Simulation summary

We ran DFT-r2SCAN on the chalcopyrite silver aluminum selenide(110) surface (Se termination above AgAl) and found that its surface energy σ is 0.42 J m-2.
We ran DFT-r2SCAN on the (111) surface of Ba2BiTaO6 (C2/m) (ending in O over O and O) and found that its surface energy σ is 0.61 J m-2.
We ran DFT-r2SCAN on the (112) surface of LaPdIn5 (P4/mmm) (ending in 2 In over LaPdIn) and found that its surface energy σ is 0.73 J m-2.
When the Mo4CrSi3(110) surface (I4/mcm) (half a layer of Si termination above 2 Mo) is calculated with DFT-r2SCAN, the surface energy σ is 2.46 J m-2.
When the Tb3Al2(100) surface (P4_2/mnm) (half a layer of Tb termination above 2 Al) is calculated with DFT-r2SCAN, the surface energy σ is 1.17 J m-2.
We ran r²SCAN+rVV10 on the Ba3AlO(100) surface (Pm-3m) (half a layer of Ba2O termination above BaAl) and found that its surface energy σ is 0.66 J m-2.
When the Ba4InP4(110) surface (P4_2/nmc) (2 Ba termination above 2 P) is calculated with r²SCAN+rVV10, the surface energy σ is 0.46 J m-2.
We ran DFT-r2SCAN on the (001) surface of RuPSe (P21/c) (ending in P over Se) and found that its surface energy σ is 0.87 J m-2.
We ran DFT-r2SCAN on the LaRhSi(110) surface (P2_13) (La termination above LaRhSi) and found that its surface energy σ is 1.35 J m-2.
We ran DFT-r2SCAN on the (101) surface of Ca2Ir2In (Immm) (ending in half a plane of In over Ca) and found that its surface energy σ is 1.19 J m-2.
We ran DFT-r2SCAN on the Ba3Sc4O9(0001) surface (R-3m) (Sc termination above 3 O) and found that its surface energy σ is 1.59 J m-2.
When the V10Si6C(10-11) surface (P-31m) (V termination above VSi) is calculated with DFT-r2SCAN, the surface energy σ is 2.72 J m-2.
We ran DFT-r2SCAN on the B2 YIr(100) surface (Pm-3m) (half a layer of Ir termination above Y) and found that its surface energy σ is 1.72 J m-2.
We ran DFT-r2SCAN on the (111) surface of SrCaCuSi3 (Fmmm) (ending in CuSi over SrCa) and found that its surface energy σ is 0.97 J m-2.
We ran DFT-r2SCAN on the TaFe2(10-10) surface (P6_3/mmc) (half a layer of Fe termination above 2 Fe and Ta2Fe) and found that its surface energy σ is 2.91 J m-2.
When the sodalite-type Mg4P6N12S(110) surface (half a layer of P termination above 2 N) is calculated with DFT-r2SCAN, the surface energy σ is 2.59 J m-2.
When the KNaGdNbO5(001) surface (P4/nmm) (half a layer of K termination above O) is calculated with DFT-r2SCAN, the surface energy σ is 0.64 J m-2.
We ran r²SCAN+rVV10 on the (110) surface of Sr5Al2As6 (Pbam) (ending in Al over As) and found that its surface energy σ is 0.89 J m-2.
When the Zr4NbC4(001) surface (I4/m) (Zr4NbC4 termination above Zr4NbC4) is calculated with DFT-r2SCAN, the surface energy σ is 1.71 J m-2.
When the K3Ta2S11(11-1) surface (C2/c) (KS termination above KS and S) is calculated with r²SCAN+rVV10, the surface energy σ is 0.18 J m-2.
When the Zr2TiN(001) surface (Immm) (Zr termination above TiN) is calculated with DFT-r2SCAN, the surface energy σ is 1.87 J m-2.
We ran DFT-r2SCAN on the (011) surface of SrAg2Al5 (Immm) (ending in half a plane of Sr over Al) and found that its surface energy σ is 1.03 J m-2.
We ran r²SCAN+rVV10 on the BaSn2S4(101) surface (Pnma) (half a layer of Sn termination above 2 S) and found that its surface energy σ is 0.33 J m-2.
We ran r²SCAN+rVV10 on the (001) surface of Cu2MgGeTe4 (I-42m) (ending in half a plane of Cu over 2 Te) and found that its surface energy σ is 0.45 J m-2.
When the Cu2Si(011) surface (Immm) (Cu termination above Si) is calculated with DFT-r2SCAN, the surface energy σ is 1.29 J m-2.
When the EuPdIn2(001) surface (Cmcm) (In termination above EuPd) is calculated with DFT-r2SCAN, the surface energy σ is 1.08 J m-2.
We ran r²SCAN+U on the Ba2VO4(010) surface (P2_1/c) (half a layer of Ba2O2 termination above Ba) (remark: The ionisation energy lies outside the usual range, so it may be wrong) and found that its surface energy σ is 0.67 J m-2.
We ran DFT-r2SCAN on the RbEr2Cu3S5(010) surface (Cmcm) (RbS2 termination above 2 Cu) and found that its surface energy σ is 0.50 J m-2.
When the (10-10) surface of C14 TiCr2 (P63/mmc) (ending in Ti2Cr over 2 Cr) is calculated with DFT-r2SCAN, the surface energy σ is 3.06 J m-2.
When the Sr3LaP3(210) surface (P2_13) (SrLa termination above P) is calculated with r²SCAN+rVV10, the surface energy σ is 1.05 J m-2.
When the erbium oxyselenide(01-11) surface (P-3m1) (O termination above Er) is calculated with DFT-r2SCAN, the surface energy σ is 0.74 J m-2.
We ran DFT-r2SCAN on the orthorhombic CaMoO3(100) surface (2 O termination above Ca) and found that its surface energy σ is 1.44 J m-2.